Relaxed structures from a DFT study of these cases:
- an N dangling bond (backed by two Si) with Se in place of the N near the interface of Si3N4 on the polar faces of Al0.25Ga0.75N
- an N dangling bond (backed by two Si) near the interface of Si3N4 on the polar faces of Al0.25Ga0.75N

They can include metastable forms and reference structures, such as a clean host or a free molecule. Learned potentials proposed many of the starting structures, and made any amorphous part.

A periodic cell (Al20Ga55H20N145SeSi50, charge -2), relaxed in r2SCAN:
291
Lattice="11.4786 0 0 -0.4415 11.4701 0 -0.3003 -0.2072 23.7841" pbc="T T T"
H 7.28 10.322 0.015
N 10.197 1.204 0.468
N 0.044 6.631 0.531
N 9.173 4.414 0.677
N 6.989 1.984 0.783
N 3.823 2.716 0.829
N 0.748 3.529 0.82
N 6.085 5.031 0.772
N 2.128 8.901 0.831
N 10.565 9.683 0.811
N 4.303 11.081 0.774
N 1.636 0.419 0.941
N 3.102 5.809 0.94
N 8.304 7.373 0.911
N 5.245 8.045 0.904
N 7.47 10.427 1.001
Ga 8.745 2.501 1.228
Al 0.404 1.685 1.338
Ga 10.143 7.857 1.317
Al 9.252 10.974 1.301
Ga 6.535 0.28 1.413
Ga 3.361 0.896 1.428
Ga 5.683 3.192 1.387
Ga 2.575 4.1 1.444
Ga 10.951 4.876 1.387
Ga 7.834 5.573 1.437
Al 4.764 6.272 1.445
Ga 1.79 7.051 1.362
Al 0.841 10.19 1.402
Ga 6.99 8.636 1.533
Ga 3.904 9.334 1.488
N 8.795 2.517 3.242
N 9.234 10.939 3.222
N 0.363 1.759 3.258
N 5.665 3.323 3.349
N 10.97 4.848 3.301
N 10.108 7.843 3.28
N 0.867 10.076 3.313
N 6.532 0.207 3.363
N 3.496 0.956 3.376
N 2.58 4.059 3.394
N 7.83 5.549 3.361
N 4.829 6.331 3.366
N 1.742 7.114 3.363
N 6.953 8.614 3.442
N 3.903 9.32 3.413
Ga 1.688 0.448 3.913
Ga 10.103 1.245 3.934
Ga 7.003 2.016 3.925
Ga 9.208 4.287 3.945
Al 3.048 5.83 3.921
Ga 10.552 9.65 3.923
Ga 3.907 2.757 3.984
Ga 0.81 3.52 3.961
Al 6.093 5.057 3.97
Ga -0.027 6.61 3.986
Ga 8.339 7.343 3.971
Al 5.223 8.078 4.011
Al 2.143 8.857 3.99
Ga 7.462 10.436 3.964
Ga 4.35 11.146 4.029
N 3.011 5.843 5.844
N 1.701 0.461 5.883
N 10.106 1.228 5.883
N 6.998 1.958 5.893
N 3.906 2.753 5.923
N 0.785 3.544 5.912
N 9.264 4.3 5.891
N 6.119 5.043 5.851
N -0.019 6.559 5.933
N 8.347 7.358 5.903
N 5.204 8.127 5.887
N 2.175 8.852 5.888
N 10.545 9.652 5.871
N 7.433 10.454 5.913
N 4.38 11.129 5.977
Al 6.56 0.213 6.531
Ga 8.772 2.5 6.516
Ga 5.682 3.261 6.541
Ga 2.579 4.051 6.53
Al 10.993 4.801 6.524
Ga 7.887 5.555 6.503
Ga 4.789 6.316 6.527
Al 1.734 7.095 6.492
Ga 10.123 7.874 6.536
Ga 6.991 8.64 6.51
Al 3.905 9.363 6.522
Ga 0.841 10.145 6.549
Ga 9.222 10.918 6.545
Ga 3.463 0.966 6.561
Ga 0.391 1.739 6.562
N 6.553 0.214 8.426
N 8.772 2.502 8.448
N 11.009 4.789 8.409
N 7.849 5.547 8.43
N 1.747 7.095 8.374
N 6.965 8.618 8.446
N 3.94 9.324 8.404
N 3.436 1.004 8.514
N 0.426 1.7 8.523
N 5.65 3.286 8.491
N 2.626 4.005 8.483
N 4.853 6.308 8.48
N 10.119 7.911 8.467
N 0.861 10.189 8.511
N 9.226 10.916 8.489
Ga -0.022 6.601 9.036
Ga 8.334 7.347 9.039
Al 5.242 8.087 9.037
Ga 10.094 1.238 9.131
Ga 6.999 1.997 9.107
Al 3.918 2.759 9.114
Ga 9.223 4.308 9.055
Al 6.141 5.028 9.082
Ga 3.039 5.813 9.101
Ga 2.171 8.856 9.12
Ga 7.444 10.404 9.094
Ga 4.324 11.133 9.062
Al 1.73 0.453 9.165
Ga 0.852 3.519 9.153
Ga 10.572 9.694 9.203
N 0.009 6.651 10.936
N 8.369 7.361 10.938
N 5.233 8.084 10.915
N 3.931 2.765 11.002
N 9.232 4.299 10.958
N 6.184 4.994 10.97
N 2.993 5.841 11.038
N 7.446 10.401 11.042
N 4.275 11.047 10.987
N 1.701 0.45 11.07
N 10.073 1.297 11.066
N 7.058 1.973 11.06
N 0.836 3.486 11.133
N 2.205 8.81 11.076
N 10.574 9.763 11.202
Ga 6.478 0.164 11.587
Al 8.8 2.593 11.64
Ga 10.981 4.873 11.597
Ga 4.822 6.262 11.563
Ga 10.125 7.901 11.615
Ga 7.012 8.58 11.575
Al 3.955 9.269 11.615
Ga 3.485 0.967 11.706
Al 0.364 1.697 11.655
Ga 5.701 3.223 11.674
Ga 7.942 5.586 11.686
Al 1.691 7.071 11.687
Ga 2.619 4.053 11.794
Ga 9.137 11.027 11.796
Ga 0.962 10.121 11.877
H 0.256 1.426 13.218
H 3.665 1.101 13.276
N 6.065 -0.031 13.401
N 8.859 2.938 13.428
N 10.928 5.263 13.443
N 5.049 6.103 13.45
N 1.442 7.202 13.544
N 10.038 7.873 13.499
N 7.011 8.268 13.455
N 2.98 4.284 13.649
N 8.216 5.771 13.564
N 4.095 8.701 13.557
N 5.582 3.12 13.736
N 9.009 -0.046 13.787
N 1.605 9.873 13.81
H 0.113 4.6 13.854
H 4.321 9.637 13.938
H 6.537 3.382 14.044
Si 8.453 7.415 14.026
Si -0.177 6.851 14.097
Si 5.523 7.606 14.054
Si 4.571 4.659 14.217
H 0.539 2.604 14.251
Si 9.076 4.472 14.326
Si 2.414 8.382 14.31
H 9.313 10.954 14.354
Si 5.616 1.311 14.465
Si 6.944 11.119 14.455
Si 8.781 1.724 14.609
N 0.643 3.309 14.986
Si 2.208 3.886 15.118
Si 0.905 10.63 15.107
N 7.232 1.263 15.155
N 1.554 0.818 15.392
N 10.678 10.694 15.517
N 10.082 1.867 15.743
N 3.424 2.742 15.714
N 8.481 7.914 15.713
N 4.648 0.432 15.762
Si 10.56 3.566 15.778
N 5.694 7.637 15.769
N 6.565 10.146 15.786
N 4.62 4.895 15.936
N -0.395 6.826 15.853
N 2.814 8.064 15.999
Si -0.094 0.875 16.113
Si 3.05 1.188 16.151
Se 7.714 4.148 16.187
N 1.9 5.243 16.245
Si 7.037 8.579 16.305
Si 9.799 7.594 16.747
N 1.276 10.025 16.745
Si 4.58 3.392 16.838
Si 4.369 7.925 16.75
Si 5.269 10.86 16.775
H 6.407 2.099 17.003
Si 0.434 5.745 16.969
Si 3.38 5.407 17.052
Si -0.378 10.231 17.131
N 10.937 4.262 17.319
Si 2.505 9.173 17.444
N 4.245 9.572 17.403
N 5.619 2.308 17.622
N -0.144 0.344 17.849
N 2.611 1.345 17.802
H 6.673 6.195 17.822
N 10.301 8.944 17.788
N 6.849 0.112 18.041
N 9.365 6.495 17.965
N 4.006 6.712 17.956
N 7.084 8.774 18.017
H 1.961 0.653 18.146
N 3.492 4.021 18.058
H 8.886 2.115 18.159
N 0.576 6.744 18.429
Si 7.89 5.994 18.61
Si 7.371 10.359 18.739
Si 2.679 2.738 18.781
Si 9.98 3.907 18.773
N 9.591 2.211 18.898
Si 5.921 1.266 19.023
Si 10.334 0.718 19.235
Si 10.535 6.516 19.218
N 2.091 8.852 19.188
N 8.335 4.473 19.251
N 8.975 10.685 19.36
Si 10.113 9.31 19.486
Si 6.503 8.113 19.568
Si 4.248 6.281 19.665
N 4.977 -0.059 19.835
N 1.283 3.022 19.788
Si 1.582 7.264 19.766
N 10.897 4.944 19.859
N 3.774 2.322 20.018
N 5.403 4.916 20.041
N 2.537 5.859 20.117
N 7.503 6.873 20.124
N 4.886 7.925 20.123
N 9.912 7.79 20.188
N 6.634 9.751 20.18
N 6.381 2.488 20.25
Si 7.094 4.062 20.303
N 2.133 0.318 20.373
Si 1.078 4.645 20.415
Si 1.707 10.063 20.433
N -0.036 9.902 20.463
Si 4.88 3.379 20.618
Si 3.761 0.751 20.652
Si 4.779 9.731 20.654
Si 1.113 1.608 20.877
N 10.961 0.972 20.965
H -0.394 10.726 20.957
Si 8.689 7.39 21.313
N 0.702 7.374 21.417
H 0.154 8.235 21.373
N 3.13 9.87 21.537
Si 7.256 10.093 21.77
N 8.355 0.289 22.013
N 7.329 4.33 22.055
N 0.747 4.826 22.145
N 9.544 6.036 22.214
N 8.212 8.76 22.197
H 7.547 0.84 22.324
N 4.057 0.94 22.338
Si 9.794 1.268 22.342
N 4.498 3.652 22.283
N 5.526 10.143 22.271
N 1.649 2.298 22.38
N 10.088 3.043 22.38
H 5.451 6.152 22.412
Si -0.169 6.245 22.479
Si 8.946 4.418 22.678
Si 5.752 4.759 22.797
Si 4.041 10.825 22.801
Si 3.407 2.416 22.886
Si 0.356 3.355 22.874
H 1.904 8.674 23.593
H 10.205 9.45 23.57
H 7.949 7.331 23.683
H 4.975 7.898 23.667

A periodic cell (Al20Ga55H20N145SeSi50, charge -1, net moment 1 μB), relaxed in r2SCAN:
291
Lattice="11.4786 0 0 -0.4415 11.4701 0 -0.3003 -0.2072 23.7841" pbc="T T T"
H 7.282 10.315 0.017
N 10.199 1.206 0.469
N 0.047 6.634 0.536
N 9.176 4.415 0.679
N 6.991 1.986 0.782
N 3.829 2.719 0.83
N 0.751 3.529 0.828
N 6.088 5.032 0.772
N 2.129 8.902 0.833
N 10.566 9.684 0.814
N 4.305 11.084 0.774
N 1.637 0.42 0.941
N 3.104 5.81 0.941
N 8.305 7.374 0.915
N 5.246 8.046 0.906
N 7.471 10.427 1.002
Ga 8.746 2.502 1.232
Al 0.406 1.685 1.343
Ga 10.144 7.859 1.322
Al 9.253 10.974 1.304
Ga 6.538 0.281 1.415
Ga 3.362 0.898 1.431
Ga 5.686 3.192 1.391
Ga 2.578 4.102 1.449
Ga 10.954 4.877 1.392
Ga 7.836 5.574 1.442
Al 4.765 6.273 1.447
Ga 1.793 7.053 1.368
Al 0.842 10.191 1.405
Ga 6.99 8.636 1.537
Ga 3.905 9.336 1.489
N 8.794 2.517 3.245
N 9.233 10.94 3.224
N 0.362 1.759 3.262
N 10.969 4.848 3.306
N 10.108 7.844 3.284
N 0.866 10.078 3.316
N 6.531 0.208 3.364
N 3.495 0.957 3.379
N 5.664 3.323 3.352
N 2.579 4.059 3.398
N 7.829 5.549 3.365
N 4.828 6.331 3.369
N 1.74 7.114 3.366
N 6.952 8.614 3.445
N 3.901 9.322 3.415
Ga 1.687 0.448 3.914
Ga 10.102 1.244 3.936
Ga 7.001 2.016 3.925
Ga 9.207 4.287 3.947
Al 3.046 5.83 3.924
Ga 10.551 9.65 3.924
Ga 3.906 2.757 3.985
Ga 0.809 3.52 3.962
Al 6.091 5.058 3.971
Ga -0.028 6.61 3.988
Ga 8.338 7.344 3.973
Al 5.221 8.079 4.01
Al 2.141 8.857 3.992
Ga 7.46 10.437 3.963
Ga 4.348 11.146 4.029
N 3.005 5.843 5.848
N 1.698 0.461 5.886
N 10.104 1.227 5.887
N 6.993 1.957 5.895
N 3.901 2.752 5.926
N 0.782 3.544 5.915
N 9.26 4.299 5.895
N 6.114 5.042 5.854
N -0.023 6.558 5.937
N 8.344 7.359 5.907
N 5.198 8.127 5.888
N 2.17 8.851 5.893
N 10.542 9.65 5.875
N 7.429 10.455 5.914
N 4.375 11.128 5.98
Al 6.555 0.213 6.529
Ga 8.768 2.498 6.512
Ga 5.677 3.259 6.536
Ga 2.575 4.05 6.529
Al 10.99 4.801 6.522
Ga 7.881 5.556 6.498
Ga 4.782 6.317 6.521
Al 1.727 7.094 6.495
Ga 10.121 7.872 6.534
Ga 6.984 8.642 6.503
Al 3.9 9.363 6.522
Ga 0.838 10.145 6.549
Ga 9.218 10.916 6.541
Ga 3.459 0.965 6.561
Ga 0.39 1.739 6.56
N 6.545 0.213 8.429
N 8.765 2.499 8.448
N 11.003 4.788 8.413
N 7.839 5.549 8.428
N 1.735 7.092 8.382
N 6.955 8.62 8.443
N 3.93 9.323 8.407
N 3.43 1.002 8.519
N 0.424 1.7 8.527
N 5.641 3.283 8.491
N 2.618 4.003 8.487
N 4.84 6.309 8.478
N 10.118 7.907 8.471
N 0.855 10.189 8.517
N 9.221 10.912 8.488
Ga 9.213 4.307 9.035
Ga -0.031 6.595 9.039
Ga 8.326 7.354 9.021
Al 5.232 8.086 9.032
Ga 10.092 1.232 9.117
Ga 6.991 1.995 9.098
Al 3.91 2.756 9.11
Ga 0.846 3.517 9.149
Al 6.125 5.028 9.064
Ga 3.031 5.811 9.098
Ga 2.162 8.854 9.117
Ga 7.437 10.403 9.085
Ga 4.316 11.131 9.06
Al 1.725 0.452 9.168
Ga 10.567 9.692 9.196
N 9.214 4.301 10.946
N 8.358 7.374 10.922
N 5.221 8.081 10.915
N 3.918 2.763 11.005
N 6.158 4.995 10.954
N 2.98 5.837 11.041
N -0.008 6.633 10.957
N 7.438 10.401 11.039
N 4.265 11.043 10.991
N 1.696 0.45 11.085
N 10.073 1.29 11.055
N 7.05 1.972 11.063
N 0.823 3.491 11.145
N 2.19 8.802 11.079
N 10.567 9.756 11.204
Ga 6.47 0.158 11.582
Al 8.798 2.582 11.601
Ga 10.961 4.861 11.577
Ga 7.906 5.604 11.62
Ga 4.805 6.263 11.562
Ga 10.109 7.9 11.611
Ga 6.997 8.584 11.567
Al 3.94 9.263 11.611
Ga 3.484 0.965 11.706
Al 0.356 1.696 11.659
Ga 5.689 3.225 11.653
Al 1.679 7.065 11.684
Ga 2.612 4.052 11.793
Ga 9.132 11.023 11.777
Ga 0.951 10.115 11.873
H 0.238 1.455 13.226
H 3.717 1.113 13.283
N 6.066 -0.041 13.4
N 8.929 2.939 13.395
N 10.824 5.214 13.492
N 8.174 5.778 13.499
N 5.032 6.096 13.455
N 1.408 7.16 13.55
N 10.016 7.855 13.5
N 6.992 8.272 13.451
N 4.07 8.683 13.556
N 5.579 3.123 13.731
N 2.963 4.275 13.659
N 9.01 -0.032 13.785
N 1.585 9.84 13.811
H 0.044 4.568 13.889
H 4.283 9.619 13.943
H 6.543 3.376 14
Si 8.423 7.414 14.015
Si 5.505 7.604 14.05
Si 9.15 4.52 14.128
Si -0.206 6.855 14.118
Si 4.564 4.647 14.216
H 0.477 2.63 14.277
Si 2.393 8.351 14.314
H 9.313 10.962 14.348
Si 5.596 1.305 14.439
Si 6.943 11.134 14.456
Si 8.796 1.721 14.579
N 0.59 3.335 15.012
N 7.231 1.302 15.126
Si 2.18 3.885 15.123
Si 0.897 10.613 15.105
N 1.544 0.808 15.373
N 10.673 10.677 15.518
N 10.079 1.843 15.742
N 3.392 2.736 15.71
N 8.471 7.89 15.712
N 4.649 0.443 15.763
N 5.689 7.642 15.763
N 6.572 10.156 15.784
Si 10.524 3.524 15.886
N 4.684 4.852 15.945
N -0.398 6.81 15.865
N 2.807 8.053 16.003
Si -0.093 0.852 16.112
Si 3.034 1.177 16.144
Se 8.043 4.211 16.127
N 1.93 5.249 16.245
Si 7.035 8.582 16.302
Si 4.367 7.928 16.749
N 1.275 10.025 16.746
Si 4.546 3.358 16.84
Si 9.793 7.587 16.755
Si 5.268 10.859 16.773
H 6.412 2.067 16.934
Si 0.467 5.751 16.985
Si 3.419 5.398 17.051
Si -0.379 10.224 17.136
N 10.982 4.262 17.366
Si 2.502 9.171 17.446
N 4.242 9.574 17.392
N 5.676 2.35 17.588
N -0.146 0.341 17.845
N 2.605 1.347 17.794
H 6.734 6.143 17.792
N 10.297 8.939 17.79
N 6.853 0.121 18.029
N 9.387 6.492 17.984
N 4.033 6.706 17.953
N 7.084 8.776 18.015
N 3.492 4.01 18.056
H 2.006 0.629 18.174
H 8.852 2.133 18.259
N 0.598 6.752 18.433
Si 7.917 6.013 18.65
Si 7.375 10.366 18.735
Si 2.672 2.734 18.786
Si 10.015 3.916 18.831
N 9.618 2.223 18.93
Si 5.929 1.281 19.01
Si 10.349 0.715 19.248
N 8.348 4.47 19.244
Si 10.561 6.531 19.232
N 2.103 8.856 19.188
N 8.979 10.69 19.358
Si 10.115 9.314 19.49
Si 6.505 8.129 19.575
Si 4.265 6.287 19.671
N 4.982 -0.049 19.818
N 1.288 3.029 19.801
Si 1.601 7.271 19.778
N 10.922 4.967 19.888
N 3.79 2.321 20
N 5.415 4.919 20.033
N 2.556 5.863 20.123
N 7.505 6.885 20.131
N 4.891 7.933 20.122
N 6.389 2.493 20.235
N 9.918 7.798 20.197
N 6.641 9.763 20.177
Si 7.103 4.062 20.305
N 2.141 0.327 20.368
Si 1.105 4.654 20.439
Si 1.715 10.071 20.431
N -0.027 9.908 20.453
Si 4.886 3.384 20.613
Si 3.772 0.755 20.65
Si 4.784 9.744 20.654
Si 1.121 1.609 20.89
N 10.973 0.966 20.975
H -0.386 10.727 20.958
Si 8.699 7.4 21.328
N 0.712 7.377 21.417
H 0.166 8.238 21.374
N 3.137 9.883 21.53
Si 7.261 10.107 21.772
N 8.36 0.3 22.011
N 7.338 4.331 22.05
N 0.764 4.833 22.162
N 9.55 6.041 22.217
N 8.215 8.771 22.196
H 7.554 0.849 22.332
N 4.067 0.948 22.334
N 4.504 3.656 22.276
N 5.531 10.155 22.265
Si 9.801 1.272 22.354
N 1.659 2.303 22.385
N 10.099 3.048 22.379
H 5.461 6.152 22.407
Si -0.16 6.249 22.49
Si 8.953 4.419 22.684
Si 5.758 4.76 22.8
Si 4.047 10.833 22.804
Si 3.416 2.42 22.89
Si 0.364 3.358 22.884
H 1.904 8.674 23.596
H 10.207 9.453 23.573
H 7.947 7.327 23.688
H 4.976 7.897 23.669

A periodic cell (Al20Ga55H20N145SeSi50, charge +1, net moment 1 μB), relaxed in r2SCAN:
291
Lattice="11.4786 0 0 -0.4415 11.4701 0 -0.3003 -0.2072 23.7841" pbc="T T T"
H 7.285 10.313 0.02
N 10.2 1.203 0.474
N 0.047 6.635 0.542
N 9.178 4.411 0.684
N 6.993 1.984 0.783
N 3.835 2.718 0.836
N 0.752 3.524 0.841
N 6.089 5.029 0.771
N 2.13 8.902 0.838
N 10.568 9.684 0.818
N 4.307 11.084 0.778
N 1.64 0.42 0.944
N 3.105 5.808 0.946
N 8.306 7.373 0.92
N 5.247 8.046 0.909
N 7.472 10.426 1.006
Ga 8.745 2.5 1.24
Ga 10.144 7.861 1.327
Al 9.255 10.97 1.31
Ga 6.54 0.281 1.421
Ga 3.362 0.897 1.439
Al 0.409 1.681 1.353
Ga 5.691 3.19 1.399
Ga 10.956 4.876 1.4
Ga 7.837 5.574 1.444
Al 4.766 6.274 1.45
Ga 1.796 7.053 1.372
Al 0.845 10.191 1.409
Ga 2.582 4.101 1.456
Ga 6.99 8.636 1.541
Ga 3.905 9.334 1.494
N 9.234 10.941 3.23
N 0.364 1.757 3.271
N 8.796 2.518 3.251
N 10.971 4.849 3.312
N 10.109 7.846 3.288
N 0.868 10.08 3.322
N 6.532 0.21 3.37
N 3.496 0.958 3.386
N 5.666 3.324 3.359
N 2.581 4.059 3.405
N 7.83 5.55 3.367
N 4.828 6.333 3.372
N 1.742 7.117 3.371
N 3.901 9.326 3.42
N 6.953 8.617 3.45
Ga 1.69 0.448 3.916
Ga 10.104 1.245 3.936
Ga 7.003 2.017 3.925
Ga 9.207 4.29 3.945
Al 3.046 5.833 3.92
Ga 10.554 9.652 3.922
Ga 3.906 2.757 3.985
Ga 0.81 3.521 3.961
Al 6.091 5.061 3.969
Ga -0.026 6.613 3.985
Ga 8.339 7.347 3.968
Al 5.22 8.083 4.009
Al 2.142 8.86 3.994
Ga 7.461 10.439 3.961
Ga 4.349 11.147 4.031
N 3.002 5.847 5.85
N 1.703 0.464 5.896
N 10.107 1.231 5.892
N 6.994 1.962 5.902
N 3.899 2.753 5.933
N 0.783 3.546 5.92
N 9.26 4.305 5.898
N 6.111 5.049 5.856
N -0.023 6.562 5.938
N 8.344 7.366 5.908
N 5.195 8.135 5.891
N 2.171 8.856 5.901
N 10.547 9.655 5.877
N 7.43 10.461 5.917
N 4.375 11.134 5.989
Al 6.555 0.217 6.523
Ga 8.771 2.503 6.499
Ga 5.674 3.264 6.52
Ga 2.575 4.055 6.519
Al 10.992 4.807 6.512
Ga 7.88 5.563 6.484
Ga 4.777 6.325 6.508
Al 1.726 7.099 6.488
Ga 10.124 7.876 6.52
Ga 6.982 8.648 6.488
Al 3.899 9.37 6.52
Ga 0.84 10.149 6.545
Ga 9.221 10.918 6.528
Ga 3.461 0.967 6.562
Ga 0.395 1.742 6.552
N 6.545 0.219 8.437
N 8.77 2.506 8.447
N 11.004 4.795 8.412
N 7.834 5.562 8.424
N 1.73 7.1 8.384
N 6.949 8.631 8.435
N 3.928 9.336 8.42
N 3.436 1.004 8.545
N 0.432 1.703 8.533
N 5.635 3.291 8.484
N 2.618 4.01 8.489
N 4.829 6.323 8.47
N 10.122 7.914 8.466
N 0.858 10.198 8.528
N 9.226 10.914 8.484
Ga 9.211 4.32 9.002
Al 6.11 5.042 9.028
Ga -0.033 6.603 9.026
Ga 8.326 7.374 8.988
Al 5.23 8.094 9.02
Ga 10.101 1.234 9.09
Ga 6.988 2.012 9.062
Al 3.908 2.767 9.097
Ga 0.846 3.523 9.128
Ga 3.026 5.82 9.084
Ga 2.159 8.858 9.11
Ga 7.444 10.406 9.059
Ga 4.323 11.133 9.056
Al 1.726 0.457 9.17
Ga 10.572 9.692 9.178
N 9.201 4.322 10.929
N 6.129 5.014 10.921
N 8.355 7.41 10.896
N 5.217 8.093 10.911
N 10.084 1.29 11.038
N 7.048 2 11.039
N 3.915 2.773 11.016
N 2.968 5.844 11.037
N -0.018 6.636 10.96
N 7.449 10.413 11.027
N 4.288 11.05 11.038
N 1.713 0.462 11.127
N 0.817 3.501 11.139
N 2.185 8.804 11.083
N 10.577 9.756 11.205
Ga 6.515 0.191 11.526
Al 8.802 2.582 11.522
Ga 10.961 4.866 11.532
Ga 7.866 5.646 11.512
Ga 4.788 6.278 11.545
Ga 3.508 0.982 11.644
Ga 5.692 3.258 11.63
Ga 10.104 7.905 11.6
Ga 6.988 8.601 11.55
Al 3.93 9.254 11.61
Al 0.354 1.716 11.659
Al 1.669 7.067 11.679
Ga 9.151 11.018 11.73
Ga 2.595 4.07 11.783
Ga 0.953 10.108 11.878
H 0.21 1.523 13.236
N 8.968 2.936 13.33
N 6.169 0.069 13.385
H 3.973 1.203 13.351
N 8.073 5.811 13.408
N 4.997 6.119 13.446
N 6.974 8.313 13.448
N 10.753 5.188 13.501
N 9.994 7.828 13.496
N 1.38 7.137 13.553
N 4.056 8.693 13.559
N 5.555 3.17 13.708
N 2.925 4.274 13.66
N 9.023 -0.023 13.798
N 1.586 9.82 13.813
H -0.055 4.519 13.904
Si 9.089 4.569 13.87
H 6.517 3.392 13.985
Si 8.393 7.433 13.996
Si 5.488 7.621 14.042
H 4.223 9.611 13.997
Si -0.228 6.845 14.133
Si 4.535 4.668 14.201
H 0.395 2.653 14.307
Si 2.376 8.323 14.321
H 9.339 10.965 14.342
Si 5.393 1.334 14.353
Si 8.844 1.714 14.505
Si 6.969 11.125 14.488
N 7.2 1.359 15.013
N 0.513 3.372 15.036
Si 2.15 3.896 15.127
Si 0.896 10.579 15.109
N 1.515 0.789 15.353
N 10.669 10.616 15.523
N 4.619 0.422 15.744
N 10.081 1.79 15.729
N 3.356 2.716 15.69
N 8.456 7.857 15.711
N 5.683 7.646 15.754
N 6.563 10.162 15.789
N 4.688 4.83 15.933
N -0.405 6.776 15.877
Se 8.441 4.275 15.989
N 2.801 8.033 16.006
Si -0.104 0.776 16.114
Si 2.994 1.16 16.148
Si 10.594 3.401 16.082
N 1.937 5.25 16.245
Si 7.029 8.571 16.308
Si 4.364 7.917 16.75
Si 4.52 3.339 16.823
Si 9.785 7.564 16.763
N 1.282 10.015 16.752
Si 5.245 10.855 16.78
H 6.407 2.059 16.923
Si 0.492 5.755 17.014
Si 3.432 5.392 17.054
Si -0.373 10.185 17.153
N 4.236 9.564 17.384
N 11.075 4.218 17.473
Si 2.502 9.154 17.461
N 5.67 2.351 17.562
H 6.806 6.068 17.745
N -0.154 0.316 17.842
N 2.57 1.349 17.788
N 10.286 8.912 17.797
N 6.837 0.125 18.016
N 3.481 3.995 18.041
N 9.41 6.454 17.992
N 4.05 6.695 17.953
N 7.08 8.77 18.013
H 2.017 0.613 18.203
N 0.614 6.755 18.444
H 8.666 2.174 18.749
Si 7.94 6.001 18.679
Si 7.364 10.367 18.735
Si 2.667 2.727 18.795
Si 10.061 3.905 18.929
Si 5.891 1.28 19.012
N 9.658 2.222 18.959
N 8.366 4.44 19.24
N 2.111 8.849 19.194
Si 10.362 0.691 19.269
Si 10.583 6.533 19.254
N 8.971 10.685 19.353
Si 10.104 9.304 19.501
Si 6.505 8.129 19.585
Si 4.278 6.279 19.682
N 4.973 -0.07 19.807
N 1.305 3.028 19.83
Si 1.615 7.268 19.801
N 10.949 4.989 19.939
N 3.834 2.29 19.954
N 5.426 4.904 20.017
N 2.572 5.858 20.134
N 7.503 6.874 20.127
N 4.894 7.926 20.125
N 6.407 2.482 20.22
N 9.908 7.789 20.201
N 6.64 9.762 20.176
Si 7.107 4.055 20.314
N 2.14 0.324 20.364
N -0.028 9.901 20.44
Si 1.716 10.067 20.436
Si 1.137 4.656 20.481
Si 4.895 3.371 20.609
Si 3.773 0.737 20.654
Si 4.779 9.736 20.663
Si 1.124 1.596 20.916
N 10.985 0.936 20.996
H -0.387 10.712 20.961
Si 8.698 7.388 21.344
N 0.713 7.37 21.416
H 0.171 8.234 21.376
N 3.135 9.882 21.532
Si 7.258 10.107 21.778
N 8.362 0.297 22.012
N 7.343 4.324 22.048
N 0.782 4.832 22.192
N 9.551 6.034 22.223
N 8.206 8.764 22.189
N 4.073 0.946 22.33
N 4.503 3.647 22.263
N 5.528 10.153 22.263
H 7.56 0.843 22.351
Si 9.806 1.261 22.377
N 1.667 2.296 22.399
N 10.109 3.041 22.378
H 5.461 6.141 22.396
Si -0.157 6.244 22.508
Si 8.958 4.41 22.695
Si 5.757 4.753 22.804
Si 4.048 10.832 22.815
Si 3.421 2.414 22.902
Si 0.371 3.353 22.902
H 1.906 8.675 23.601
H 10.215 9.456 23.578
H 7.945 7.324 23.694
H 4.976 7.897 23.672
